PBEsol run on magnesium at the coincidence-lattice interface of iridium (111) with the (0001) face of β-phase Si3N4, Γ = 1/1.60 atoms/nm², 25:3 interface supercell, twisted by 30°, Si3N4 lattice strained 3.2% and 3.2% (remark: the same calculation in r2SCAN missed its lab check; an idealized interface, with no sites tried inside the Si3N4; the fracture surfaces are metastable) finished: Rice-Wang change in the work of separation per solute atom (negative if embrittling) (solute on the Ir fracture surface) = 0.75 eV
PBEsol ΔSCF on r2SCAN+rVV10 geometries run on TiN(111), with a full layer of NH in the places of the next N, Al atom (bonded to O and 2 C, and to N of the surface) of intact adsorbed AlMe2(OiPr), coverage 1.08 per nm² (remark: not checked against measurements; an idealized termination; the hole is probably overscreened in this small cell) finished: core-level Al 2p3/2 binding-energy shift (relative to Al bonded to O and 2 C in gaseous AlMe2(OiPr), after adding the adsorbate-free surface's work function) = -3.86 eV
HSE06 run on α-Al2O3 (space group R-3c), complex of substitutional yttrium on the aluminum site and substitutional hafnium on the aluminum site, charge 0, spin 1/2, about C3 symmetry, nucleus: O with 3 Al at 1.84 to 1.98 Å and 1 Hf at 2.04 Å, 2.04 Å from the atom with the most spin, mean of 3 alike finished: principal ¹⁷O hyperfine value (smallest in size) = 3.25 MHz, principal ¹⁷O hyperfine value (middle in size) = 3.49 MHz, principal ¹⁷O hyperfine value (largest in size) = -4.26 MHz, core-polarization part of the isotropic ¹⁷O hyperfine coupling = 1.17 MHz
r2SCAN+rVV10 run on polar o-phase (Pca21) ZrO2 (001) film with 6 layers of metal ions and vacuum on both sides, polar axis along c, 1×2 supercell (53 Å²) with 2 OH⁻ adsorbed on the positive surface and 2 H⁺ on the negative surface, 2 Gd substituting for Zr and 1 oxygen vacancy, dopants in the outermost cation layer of the positive polar surface (remark: this method missed its lab check; includes a lasting rearrangement of the host; the doped film is only metastable with the dopants in the middle; includes a rearrangement of a face with the dopants in the middle) finished: segregation energy from the film's middle (negative if favorable) = -0.244 eV per Gd